Simulation summary

When a C atom (in C13H17HfO; bonded to H and 2 C; one of 3 alike) of the adsorbed product of the step O-H* + Hf(MeCp)2Me(OMe) → O-Hf(MeCp)2(OMe)* + CH4 on hydroxylated α-Al2O3(0001) surface with 15.3 bridging OH groups per nm² (coverage 0.73 per nm²) is calculated with r²SCAN ΔSCF on r²SCAN+rVV10 geometries (remark: not checked against measurements; the product may have lower forms), the core-level C 1s binding-energy shift (relative to C bonded to H, 2 C and Hf in gaseous Hf(MeCp)2Me(OMe), 1.42, 1.42 and 2.50 Å from its heavy neighbours) is -2.63 eV, the initial-state part of the C 1s shift (relative to C bonded to H, 2 C and Hf in gaseous Hf(MeCp)2Me(OMe), 1.42, 1.42 and 2.50 Å from its heavy neighbours) is -1.91 eV and the final-state (screening) part of the C 1s shift (relative to C bonded to H, 2 C and Hf in gaseous Hf(MeCp)2Me(OMe), 1.42, 1.42 and 2.50 Å from its heavy neighbours) is -0.72 eV. When a C atom (in C6H10; bonded to 3 H and C; one of 2 alike) of reacted 3-hexyne (turned into C7H13 (with CH3 from the slab, on Si)) on am-SiO2 with a surface concentration of 4.1 Si-CH3 moieties per nm² (coverage 0.69 per nm²) is calculated with HSE06 ΔSCF on r²SCAN+rVV10 geometries (remark: not checked against measurements; one small patch, and a learned potential made the glass; other products may be lower), the core-level C 1s binding-energy shift (relative to C bonded to 3 H and C in gaseous hexyne) is -1.26 eV. We ran HSE06 ΔSCF on r²SCAN geometries on B on Si's site next to C on N's site in beta-Si3N4 (P63/m) (charge 0, on the N site with 3 Si at 1.73 Å, atom: C with 1 B at 1.75 Å, 1 N at 1.87 Å and 2 Si at 1.89 Å, part of the defect) (remark: such values missed their lab check) and found that its core-level C 1s binding-energy shift (relative to C on Si's site at charge 0) is -5.10 eV. When a C atom (in C3H6O2; bonded to 2 O and C, and to Si of the surface) of reacted EtCOOH (inserted into a surface Si-Si bond) on hydrogen-passivated Si(100)-2×1 surface with a single H on every dimer atom (coverage 0.85 per nm²) is calculated with HSE06 ΔSCF on r²SCAN+rVV10 geometries (remark: not checked against measurements; other products may be lower), the core-level C 1s binding-energy shift (relative to C bonded to 2 O and C in gaseous EtCOOH) is -3.28 eV. When a C atom (in C2H6N; bonded to 3 H and N; C-N 1.44 Å) of reacted Zr(NMe2)4 (split into C6H18N3Zr (on O and Zr) and C2H6N (on Zr)) on bare, unpassivated (-111) surface of the monoclinic polymorph of ZrO2 (coverage 0.75 per nm²) is calculated with r²SCAN ΔSCF on r²SCAN+rVV10 geometries (remark: not checked against measurements; other products may be lower), the core-level C 1s binding-energy shift (relative to C bonded to 3 H and N in gaseous Zr(NMe2)4) is -0.74 eV, the initial-state part of the C 1s shift (relative to C bonded to 3 H and N in gaseous Zr(NMe2)4) is 0.51 eV and the final-state (screening) part of the C 1s shift (relative to C bonded to 3 H and N in gaseous Zr(NMe2)4) is -1.25 eV. When a C atom (bonded to 3 H and Si; one of 4 alike) of intact adsorbed SiMe4 on clean RuAl(110) (coverage 1.00 per nm²) is calculated with PBEsol ΔSCF on r²SCAN+rVV10 geometries (remark: not checked against measurements; the hole is probably overscreened in this small cell; a charge-transfer final state, so the main line may lie higher), the core-level C 1s binding-energy shift (relative to C bonded to 3 H and Si in gaseous SiMe4, after adding the adsorbate-free surface's work function) is -0.16 eV. When a C atom (bonded to 1 F at 1.42 Å and 3 Si at 1.85 to 1.89 Å; bonded to the added F; 0.8 Å into the 4H-SiC from the interface) at a C dangling bond (backed by three Si) with added F (charge 0; 0.2 Å into the 4H-SiC from the interface) in a stack of heterostructure of SiO2 on 4H-SiC with (11-20) substrate orientation is calculated with HSE06 ΔSCF (remark: atoms' shifts narrowly missed their lab check; one small model of the interface), the core-level C 1s binding-energy shift (relative to the mean line inside the 4H-SiC without the defect) is 1.84 eV. When a C atom (bonded to 2 H, N and C; one of 2 alike) of intact adsorbed SiMe3(NEt2) on bare Mo(110) (coverage 0.89 per nm²) is calculated with RPBE ΔSCF on r²SCAN+rVV10 geometries (remark: not checked against measurements), the core-level C 1s binding-energy shift (relative to C bonded to 2 H, N and C in gaseous SiMe3(NEt2), after adding the adsorbate-free surface's work function) is -0.65 eV. We ran PBEsol ΔSCF on r²SCAN+rVV10 geometries on a C atom (in C2H6In; bonded to 3 H and In; one of 2 alike) of the adsorbed product of the step InMe3 → InMe2* + Me* on bare Ru(0001) (coverage 0.99 per nm²) (remark: not checked against measurements; the product may have lower forms) and found that its core-level C 1s binding-energy shift (relative to C bonded to 3 H and In in gaseous InMe3, after adding the adsorbate-free surface's work function) is -1.39 eV. We ran PBEsol ΔSCF on r²SCAN+rVV10 geometries on a C atom (bonded to H, O and 2 C) of intact adsorbed AlMe2(OiPr) on amorphous HfO2 surface at a coverage of 6.7 OH per nm² (coverage 0.84 per nm²) (remark: not checked against measurements; one small patch, and a learned potential made the glass) and found that its core-level C 1s binding-energy shift (relative to C bonded to H, O and 2 C in gaseous AlMe2(OiPr)) is -1.19 eV. When a C atom (bonded to 3 H and C) of intact adsorbed EtCOOH on bare (001) surface of C54-TiSi2 (coverage 0.64 per nm²) is calculated with PBEsol ΔSCF on r²SCAN+rVV10 geometries (remark: not checked against measurements; the thin slab distorts; the surface is metastable, as it has a lower form; a bond of the surface opens), the core-level C 1s binding-energy shift (relative to C bonded to 3 H and C in gaseous EtCOOH, after adding the adsorbate-free surface's work function) is -1.78 eV. When a C atom (bonded to 2 H, O and C; one of 2 alike) of intact adsorbed ethylene glycol on bare Cu(111) (coverage 1.14 per nm²) is calculated with RPBE ΔSCF on r²SCAN+rVV10 geometries (remark: not checked against measurements), the core-level C 1s binding-energy shift (relative to C bonded to 2 H, O and C in gaseous glycol, after adding the adsorbate-free surface's work function) is -1.69 eV. We ran r²SCAN ΔSCF on r²SCAN+rVV10 geometries on a C atom (in C6H15O3Si; bonded to 3 H and C; 2.7 Å above the adsorbate-free surface's top heavy atom) of reacted Si(OEt)4 (split into C6H15O3Si (on Ir and O) and C2H5O (on Ir)) on Ir(111) with a quarter monolayer of O adsorbed at fcc hollows in a (2×2) pattern (coverage 0.98 per nm²) (remark: not checked against measurements; other products may be lower) and found that its core-level C 1s binding-energy shift (relative to C bonded to 3 H and C in gaseous Si(OEt)4, after adding the adsorbate-free surface's work function) is -0.56 eV, its initial-state part of the C 1s shift (relative to C bonded to 3 H and C in gaseous Si(OEt)4, after adding the adsorbate-free surface's work function) is 0.92 eV and its final-state (screening) part of the C 1s shift (relative to C bonded to 3 H and C in gaseous Si(OEt)4, after adding the adsorbate-free surface's work function) is -1.48 eV. When a C atom (bonded to 3 H and C; one of 2 alike) of intact adsorbed iPrOH on bare Co(0001) (coverage 1.19 per nm²) is calculated with r²SCAN ΔSCF on r²SCAN+rVV10 geometries (remark: not checked against measurements; the hole is probably overscreened in this small cell), the core-level C 1s binding-energy shift (relative to C bonded to 3 H and C in gaseous iPrOH, after adding the adsorbate-free surface's work function) is -0.74 eV and the final-state (screening) part of the C 1s shift (relative to C bonded to 3 H and C in gaseous iPrOH, after adding the adsorbate-free surface's work function) is -2.01 eV. We ran r²SCAN ΔSCF on Si-site Ta (Ta_Si) in 4H-SiC (4H polytype, charge +1, on the Si site with 4 C at 1.88 to 1.89 Å, atom: C with 3 Si at 1.88 to 1.89 Å and 1 Ta at 2.02 Å, 2.0 Å from the defect) (remark: such values missed their lab check) and found that its core-level C 1s binding-energy shift (relative to the same site in the perfect crystal) is 0.30 eV, its core-level C 1s binding-energy shift (relative to the mean over C's sites in the perfect crystal) is 0.27 eV, its initial-state part of the C 1s shift (relative to the same site in the perfect crystal) is 0.45 eV and its final-state (screening) part of the C 1s shift (relative to the same site in the perfect crystal) is -0.15 eV. We ran r²SCAN ΔSCF on r²SCAN+rVV10 geometries on a C atom (bonded to 3 H and Si; one of 3 alike) of intact adsorbed SiMe3(OMe) on clean W(110) (coverage 0.88 per nm²) (remark: not checked against measurements; the hole is probably overscreened in this small cell; a charge-transfer final state, so the main line may lie higher) and found that its core-level C 1s binding-energy shift (relative to C bonded to 3 H and Si in gaseous SiMe3(OMe), after adding the adsorbate-free surface's work function) is 0.36 eV and its final-state (screening) part of the C 1s shift (relative to C bonded to 3 H and Si in gaseous SiMe3(OMe), after adding the adsorbate-free surface's work function) is -1.27 eV.